Calculated properties

NdGa2 (0001) (P6/mmm) deposited on GaSb (111)A (F-43m), fit 3 | r2SCAN+rVV10 | shortest distance across: 2.95 Å | interface dipole: -0.363 eV
Co2FeSi (111) (Fm-3m) deposited on CdF2 (111) (Fm-3m) | r2SCAN+rVV10 | shortest distance across: 1.97 Å | interface dipole: -0.624 eV
P63mc GaN(11-20) on P41212 SiO2(101), fit 2 | r2SCAN+rVV10 | shortest distance across: 1.76 Å
BaPd (010) (Cmcm) deposited on HfPdSn (100) (F-43m) | r2SCAN+rVV10 | shortest distance across: 2.68 Å | interface dipole: -1.81 eV
Mo2B (001) (I4/mcm) deposited on GaP (100) (F-43m) | r2SCAN+rVV10 | shortest distance across: 2.42 Å | interface dipole: -1.04 eV
F-43m ZnTe(110) on Pn-3m Cu2O(110) | r2SCAN+rVV10 | shortest distance across: 1.99 Å
MoP (10-11) (P-6m2) deposited on SrS (100) (Fm-3m) | r2SCAN+rVV10 | shortest distance across: 2.63 Å | interface dipole: 2.05 eV
HfO2 (210) (Pca2_1) deposited on GeO2 (10-10) (P3_121) | r2SCAN+rVV10 | shortest distance across: 1.76 Å | interface dipole: -2.77 eV